Calculated properties

| Compound | Space group | Method | Magnetic moment per atom [μB per atom] |
|---|---|---|---|
| hexagonal K2Hg | P6_3/mmc | r²SCAN+rVV10 | 0.00 |
| monoclinic ZrSi2O6 | C2/c | r²SCAN | 0.00 |